DFT results

With GGA-PBEsol, we obtain for Sr3AsCl3 (Pm-3m) (with the lattice vectors of Sr3PCl3) an effective mass of electrons of 0.39 m₀.
Calculations on RbFeAs3O9 (P-6c2) with r²SCAN yield a theoretical E_CBM − E_VBM over the mesh k-points only (may exceed the true E_g, taken as 0 if below 0.1 eV) of 0.14 eV.
Calculations on InBAs2 (R3m) with rSCAN yield a theoretical band gap E_g of 0.00 eV.
Calculations on SnSi5Ge6 (Cm) with r²SCAN yield a cell volume per atom of 22.4 Å³/atom.
With GGA-PBE, we obtain for InAg (P4/mmm) an a-axis lattice constant of 3.157 Å, a cell length c of 4.237 Å, a volumetric mass density of 8.757 g cm⁻³ and an average nearest-neighbor distance of 3.078 Å.
Calculations on InSe (indium monoselenide) (Pnnm) (with the lattice vectors of InS) with MACE-MPA-0 (machine-learned potential) yield a bulk elastic modulus of 49 GPa. In the lab, unstrained InSe (γ, R3m) shows a bulk modulus of 24 GPa (single crystal, single-crystal XRD).
Calculations on BaTe2 (I4/mcm) (+1% biaxial strain in the (001) plane) with GGA-PBEsol yield a hole conductivity effective mass (directional harmonic mean) of 0.375 m₀, an E(ε) − E(0) of 1.369 meV/atom and a ⟨σ_∥⟩ (tension positive) of 0.608 GPa.
Calculations on Ta2GeC (P3m1) with DFT-LDA yield a lowest zone-center optical phonon frequency (negative if imaginary) of 42.57 cm-1.
With PBEsol+D3(BJ), we obtain for Cd2Mg2S3Se (Cmmm) a lowest zone-center optical phonon frequency (negative if imaginary) of 23.82 cm-1.
Calculations on Au3KS2 (C2/m) ((001) in-plane biaxial strain of -0.75%) with GGA-PBE (remark: doubtful) yield a hole conductivity effective mass (directional harmonic mean) of 1.868 m₀.
With MACE-MPA-0 (machine-learned potential), we obtain for NiCo5Fe6 (Pmmm) (remark: without LO-TO splitting) a highest optical phonon frequency at Γ of 265 cm-1.
With LAK, we obtain for Ir3Te5Se (Cm) ((010) in-plane biaxial strain of +1.6%) a cell volume per atom of 25.1 Å³/atom.
With rev-vdW-DF2, we obtain for Ge2SSe (P2_1/m) (-1.6% [100] uniaxial strain) an effective mass of electrons of 0.25 m₀.
With r²SCAN, we obtain for GaSc3N4 (P4/mmm) a Voigt–Reuss–Hill shear modulus of 155.2 GPa, an E_Hill of 374.6 GPa, an elastic stiffness c11 of 433.0 GPa, an elastic stiffness c12 of 65.79 GPa and an elastic stiffness c13 of 132.9 GPa.
Calculations on Ni4PtPdFe2 (Pmm2) with GGA-PBEsol yield an E_f of -0.09 eV/atom.
Calculations on AgK5Se3 (P-62m) with GGA-PBE yield a volumetric mass density of 2.635 g cm⁻³, an average nearest-neighbor distance of 3.011 Å, an a-axis lattice constant of 8.960 Å, a cell length c of 4.898 Å and an avg. 1NN shell distance (K site) of 3.397 Å.